r2SCAN+rVV10, with independent particles run on Sc₄CoTe [#62], gap: HSE06, wavelength: 365, period: 100, width: 30, height: 150 finished: n_film(365 nm) = 2.33, film extinction coefficient at 365 nm = 2.27